Computed values

According to DFT (r2SCAN), a Zn atom (bonded to 4 O; 3.48 Å from the defect) at an O vacancy (charge +2; the missing O was bonded to 1 Ga and 2 Zn; nearest metals Zn at 2.3 Å, Zn at 3.0 Å, Ga at 3.4 Å, Zn at 3.5 Å and Ga at 3.6 Å) in amorphous InGaZnO4 (remark: such values missed their lab check; a learned potential made the glass; includes a lasting rearrangement of the glass) has a ⁶⁷Zn C_Q of 22.7 MHz and an asymmetry parameter η of the electric field gradient tensor of 0.58.
At the PBEsol on r²SCAN geometries level, the extrinsic stacking fault on (111) in BeTe (F-43m) shows a potential energy offset for electrons across the fault, cation-face side minus anion-face side of -0.046 eV.